Calculated properties

formula & symmetry & case & functional & remark & result \\
\hline
Lu5Tl3 & #193 & after r2SCAN structural relaxation & r2SCAN meta-GGA & - & ballistic conductance per unit area across the (0001) plane 0.250 ×10¹⁵ S/m²; ballistic conductance per unit area across the (10-10) plane 0.249 ×10¹⁵ S/m²; ballistic conductance per unit area across the (11-20) plane 0.255 ×10¹⁵ S/m²; ballistic conductance per unit area across the (10-11) plane 0.265 ×10¹⁵ S/m² \\
aqueous cleavage of the Si-Si bond of SiH3-SiH3 (a cluster model of silicon) by water (helped by ethylenediamine) & - & associative pathway, 3 additional explicit waters, etchant concentration 1 mol/L & PBE0-D3(BJ)/SMD//B3LYP-D4 & this method missed its lab check; in ωB97M-V/SMD it lies below a neighboring minimum, so is no barrier from that side & relative Gibbs energy of the third transition state (hydrogen transfer, 25 °C, separated reactants = 0) 45.4 kJ/mol \\
chlorine-on-oxygen substitutional defect in InGaZnO4 (amorphous, 3 K/ps cooling) & - & O site, original bond lengths Ga–O 1.88 Å, Zn–O 2.02 and 2.10 Å, In–O 2.29 Å & HSE06 (relaxed in HSE06) & a learned potential made the glass; not checked against measurements; one site in one model; includes a lasting rearrangement of the glass & reaction energy for filling the oxygen vacancy with ½Cl2 (charge state 0 → +1, Fermi level at the CBM, negative if favorable) -2.12 eV; reaction energy for filling the oxygen vacancy with ½Cl2 (charge state +2 → +1, Fermi level at the CBM, negative if favorable) -1.79 eV \\
amorphous In-Zn oxide (In:Zn = 5:1) & - & H atom (neighbours Zn at 1.77 Å (which has 3 O), In at 1.95 Å (5 O); nearest O at 2.74 and 2.82 Å; H at 1.74 Å) at an O vacancy holding two H (charge +1; as two H on metals; the missing O was bonded to 4 In and 1 Zn; nearest metals Zn at 1.9 Å, In at 2.4 Å, In at 2.6 Å, In at 2.8 Å and In at 2.8 Å) & LAK on r2SCAN geometries & a learned potential made the glass; the structure isn't a minimum in HSE06; this form is never the stable one in HSE06 & s-orbital spin population in the atom's PAW sphere 0.105 electrons \\
HfN & Fm-3m & Pt migration by the vacancy mechanism, on N's site, paired with a vacancy of N & r2SCAN meta-GGA & this method missed its lab check & diffusion activation energy at constant vacancy concentration 3.25 eV \\
La-doped wurtzite GaN with La on 16.7% of cation sites & - & (0001) film, ε_xx = ε_yy = -3%, single SQS cell (Ga40La8N48) & r2SCAN+rVV10 & this method missed its lab check & high-frequency dielectric constant perpendicular to the c axis 6.07; ion-clamped dielectric constant parallel to c 6.41 \\
iridium & #225 & F_i center, p(HF) = p(H2) = 1 bar, assuming no compound formation & r2SCAN meta-GGA & not checked against measurements & log₁₀ c_eq (dissolved F atoms per host atom, T = 100 °C) -97.2; log₁₀ c_eq (dissolved F atoms per host atom, T = 400 °C) -56.0; log₁₀ c_eq (dissolved F atoms per host atom, T = 800 °C) -36.8 \\
amorphous form of In2O3 & - & O atom (bonded to 3 In at 2.05 to 2.14 Å), defect-free, melt-quenched sample 3 & r2SCAN with semicore states & such values missed their lab check; a learned potential made the glass & ¹⁷O quadrupole coupling constant (C_Q) 3.36 MHz \\